Simulation summary

- Cu4 Ge3 Li7 Mg1 Si1 (space group #160): r2SCAN+rVV10 density 4.56 g/cm³, energy above competing phases 23 meV/atom, cohesive energy 3.21 eV/atom, states at Fermi level 0.24 per eV per atom
- Cu1 Nb3 Sc2 (space group #123): r2SCAN density 6.43 g/cm³, energy above competing phases 99 meV/atom, cohesive energy 5.21 eV/atom, states at Fermi level 1.07 per eV per atom
- Eu1 S6 Ta2 W1 (space group #38): r2SCAN density 7.07 g/cm³, energy above competing phases 86 meV/atom, cohesive energy 5.71 eV/atom
- Na1 Rb2 S3 Sb1 Se1 (space group #8): r2SCAN+rVV10 density 3.51 g/cm³, energy above competing phases 6 meV/atom, cohesive energy 3.21 eV/atom
- Cu2 Ge2 Tb1 (space group #139): r2SCAN density 8.59 g/cm³, states at Fermi level 0.226 per eV per atom
- Pr1 Rb2 Sb1 Se4 (space group #11): r2SCAN+rVV10 density 4.88 g/cm³, energy above competing phases 27 meV/atom
- Cu1 N3 Zr2 (space group #166): r2SCAN density 6.02 g/cm³, energy above competing phases 35 meV/atom, cohesive energy 6.30 eV/atom
- ZrTaTe6 (space group Pm): r2SCAN+D4 density 7.54 g/cm³, energy above competing phases 28 meV/atom, states at Fermi level 0.25 per eV per atom
- LaIrB (space group Cmce): r2SCAN density 9.92 g/cm³, energy above competing phases 25 meV/atom, cohesive energy 6.50 eV/atom, states at Fermi level 0.45 per eV per atom
- ordered TlIn₀.₅Ga₀.₅Te₂ (space group #121): r2SCAN+rVV10 density 7.21 g/cm³, energy above competing phases 3 meV/atom, cohesive energy 3.01 eV/atom
- Au1 Ge1 Te3 (space group #160): r2SCAN+D4 density 8.37 g/cm³, energy above competing phases 59 meV/atom, states at Fermi level 0.46 per eV per atom
- Ni1 O5 Ti2 (space group #63): r2SCAN density 4.34 g/cm³, energy above competing phases 34 meV/atom, cohesive energy 6.29 eV/atom
- O4 Pb2 Ti1 (space group #135): r2SCAN density 7.68 g/cm³, energy above competing phases 20 meV/atom, cohesive energy 5.25 eV/atom
- Ba3 In1 P3 (space group #64): r2SCAN density 4.51 g/cm³, energy above competing phases 23 meV/atom, cohesive energy 3.80 eV/atom
- B2 Li1 Mg6 (space group #156): PBEsol density 1.85 g/cm³, energy above competing phases 59 meV/atom, states at Fermi level 0.35 per eV per atom
- Sb1 Sn2 Te3 (space group #164): r2SCAN density 6.49 g/cm³, energy above competing phases 102 meV/atom, cohesive energy 2.76 eV/atom, states at Fermi level 0.58 per eV per atom
- Ba1 In1 P3 Th1 (space group #63): r2SCAN density 5.64 g/cm³, cohesive energy 4.58 eV/atom
- B1 N2 O1 P1 (space group #4): r2SCAN density 3.12 g/cm³, cohesive energy 5.72 eV/atom
- Cu32 O1 Te24 (space group #8): r2SCAN density 7.30 g/cm³, energy above competing phases 51 meV/atom, cohesive energy 3.25 eV/atom, states at Fermi level 0.44 per eV per atom
- Cs2TlAs4P3 (space group Cc): r2SCAN+rVV10 density 4.38 g/cm³, energy above competing phases 55 meV/atom, cohesive energy 2.99 eV/atom
- Cd1 Sb2 (space group #33): r2SCAN+rVV10 density 5.57 g/cm³, energy above competing phases 37 meV/atom, cohesive energy 2.31 eV/atom
- B4 Re1 W1 (space group #59): r2SCAN density 12.31 g/cm³, energy above competing phases 1 meV/atom, cohesive energy 7.12 eV/atom, states at Fermi level 0.22 per eV per atom
- C1 Cl1 F3 (space group #160): r2SCAN+rVV10 density 2.20 g/cm³, energy above competing phases 24 meV/atom, cohesive energy 3.92 eV/atom
- Hf1 Pb1 Se3 (space group #62): r2SCAN+rVV10 density 7.74 g/cm³, energy above competing phases 12 meV/atom, cohesive energy 4.76 eV/atom